First-principles data

formula  space group  theory  result
In2GeS4  C2/m  DFT (r2SCAN)  hole eff. mass (2° from a) 0.31 m_0; hole effective mass along the b axis 0.32 m_0; m* of holes at 2° from the normal to (001) 2.8 m_0
ordered Y2Te0.5Se2.5  #12  r2SCAN+rVV10  effective mass of holes at an angle of 26° to [101] 0.35 m_0; hole effective mass along the b axis 1.1 m_0; effective mass of holes at an angle of 15° to [10−1] 2.3 m_0
HgBi4SeS6  #12  r2SCAN+rVV10  hole effective mass along the b axis 0.31 m_0; effective hole mass parallel to a 0.44 m_0; out-of-plane hole effective mass (⊥ ab) 3.0 m_0
TcFr3O3  #11  r2SCAN+rVV10  hole effective mass along the b axis 3.6 m_0